First-principles data

Calculations on In$_5$GaPSb$_2$As$_3$ in Cm with HSE (remark: doubtful: the step to a band edge, which was taken from another method's bands, may not hold here) yield a theoretical E$_g$ of 0.00 eV.
Calculations on SnHf$_2$SiO$_8$ in P2 with GGA-PBE yield a theoretical E$_g$ of 3.58 eV.
Calculations on In$_3$SbP$_2$ in I$\bar{4}$m2 with r²SCAN yield a theoretical E$_g$ of 0.32 eV.
With AM05, we obtain for the (110) surface of zinc-blende InP in F-43m (22.8 Å film) (remark: doubtful: the run may have ended in a false, metastable or unconverged electronic or spin state) a theoretical E$_g$ of 0.00 eV. In the lab, bulk InP (cubic (-43m), F-43m) shows a band gap of 1.35 eV.
With GGA-PBE, we obtain for Mg$_6$AgIn in P4/mmm a theoretical E$_g$ of 0.00 eV.
Calculations on Th$_2$SiGeO$_8$ in I$\bar{4}$m2 with r2SCANh yield a theoretical E$_g$ of 6.05 eV.
With vdW-DF-C09, we obtain for Au$_5$CuSn$_6$(10$\bar{1}$0) surface in P$\bar{3}$m1 (film thickness 7.5 Å) a theoretical E$_g$ of 0.00 eV.
With GGA-PBEsol, we obtain for PtPdTe$_4$(0 0 1) surface in P2$_1$/c (film thickness 10.0 Å) a theoretical E$_g$ of 0.00 eV.